Task: estimate the DFT-r2SCAN result for cubic SiC in F4̄3m (in tension along [100], other stresses relaxed).
Answer: Young's modulus (at small strain) 350 GPa

Q: What does DFT-r2SCAN give for cubic Cu in Fm3̄m (in tension along [110], other stresses relaxed)?
A: The Young's modulus (at small strain) is 159 GPa.

Task: estimate the DFT-r2SCAN result for cubic MgO in Fm3̄m (in tension along [110], other stresses relaxed).
Answer: Young's modulus (at small strain) 337 GPa

Task: estimate the DFT-r2SCAN result for monoclinic Ga₂O₃ in C2/m (β-gallia-type structure, axes b < c < a, β = 104°, in compression along [100], other stresses relaxed).
Answer: Young's modulus (at small strain) 166 GPa

Q: What does DFT-PBEsol give for hexagonal Co in P6₃/mmc (in compression along [0001], other stresses relaxed)?
A: The Young's modulus (at small strain) is 414 GPa.

Q: What does DFT-r2SCAN give for orthorhombic TiSi₂ in Fddd (C54 structure, axes b < a < c, in tension along [010], other stresses relaxed)?
A: The Young's modulus (at small strain) is 322 GPa.

Q: What does DFT-r2SCAN give for hexagonal GaN in P6₃mc (wurtzite structure, in tension along [0001], other stresses relaxed)?
A: The Young's modulus (at small strain) is 360 GPa.

Task: estimate the DFT-r2SCAN result for NiSi in Pnma (MnP-type structure, axes b < a < c, in compression along [001], other stresses relaxed).
Answer: Young's modulus (at small strain) 152 GPa

Task: estimate the DFT-r2SCAN result for cubic Si in Fd3̄m (in tension along [221], other stresses relaxed).
Answer: Young's modulus (at small strain) 184 GPa

Q: What does DFT-r2SCAN give for hexagonal ZnO in P6₃mc (wurtzite structure, in tension along [2-1-10], other stresses relaxed)?
A: The Young's modulus (at small strain) is 120 GPa.

Q: What does DFT-r2SCAN give for rhombohedral LiTaO₃ in R3c (LiNbO3-type structure, in tension along [10-10], other stresses relaxed)?
A: The Young's modulus (at small strain) is 215 GPa.

Task: estimate the DFT-r2SCAN result for cubic GaP in F4̄3m (in tension along [110], other stresses relaxed).
Answer: Young's modulus (at small strain) 149 GPa

Q: What does DFT-r2SCAN give for cubic InP in F4̄3m (in tension along [210], other stresses relaxed)?
A: The Young's modulus (at small strain) is 77 GPa.

Q: What does DFT-r2SCAN give for Si3N4 in P63/m (β-Si3N4-type structure, in tension along [10-10], other stresses relaxed)?
A: The Young's modulus (at small strain) is 345 GPa.

Task: estimate the DFT-r2SCAN result for rhombohedral Al₂O₃ in R3̄c (corundum-type structure, in tension along [10-10], other stresses relaxed).
Answer: Young's modulus (at small strain) 433 GPa

Task: estimate the DFT-r2SCAN result for hexagonal MoP in P6̄m2 (WC-type structure, in tension along [2-1-10], other stresses relaxed).
Answer: Young's modulus (at small strain) 302 GPa

Q: What does DFT-r2SCAN give for cubic InAs in F4̄3m (in tension along [110], other stresses relaxed)?
A: The Young's modulus (at small strain) is 78 GPa.

Q: What does DFT-r2SCAN give for cubic W in Im3̄m (in compression along [111], other stresses relaxed)?
A: The Young's modulus (at small strain) is 408 GPa.

Q: What does DFT-r2SCAN give for LiNbO3 in R3c (LiNbO3-type structure, in compression along [10-10], other stresses relaxed)?
A: The Young's modulus (at small strain) is 176 GPa.

Task: estimate the DFT-r2SCAN result for C in Fd-3m (in tension along [221], other stresses relaxed).
Answer: Young's modulus (at small strain) 1217 GPa

Task: estimate the DFT-r2SCAN result for TaN in P-6m2 (WC-type structure, in compression along [10-10], other stresses relaxed).
Answer: Young's modulus (at small strain) 595 GPa

Task: estimate the DFT-r2SCAN result for RuAl in Pm-3m (in tension along [111], other stresses relaxed).
Answer: Young's modulus (at small strain) 335 GPa

Q: What does DFT-r2SCAN give for cubic CoSi₂ in Fm3̄m (fluorite-type structure, in compression along [110], other stresses relaxed)?
A: The Young's modulus (at small strain) is 219 GPa.

Task: estimate the DFT-r2SCAN result for tetragonal MoSi₂ in I4/mmm (C11b structure, in tension along [110], other stresses relaxed).
Answer: Young's modulus (at small strain) 450 GPa

Task: estimate the DFT-r2SCAN result for rhombohedral GeTe in R3m (polar rhombohedral structure, in tension along [10-10], other stresses relaxed).
Answer: Young's modulus (at small strain) 65 GPa

Q: What does DFT-r2SCAN give for cubic BAs in F4̄3m (in tension along [100], other stresses relaxed)?
A: The Young's modulus (at small strain) is 263 GPa.